At the sX-LDA level, AgCuCdSnSe<sub>3</sub>S [P1, triclinic] (remark: doubtful: it includes the strain energy of another functional's geometry) shows an energy of mixing from AgCuCdSnSe4 and AgCuCdSnS4 in the I-4 structure of 0.447 meV/atom.